According to r2SCAN+rVV10, a cubic ZnS(100)/cubic AlP(100) junction, fit 2 has a shortest distance across the interface of 2.31 Å and an interfacial dipole energy of 0.476 eV.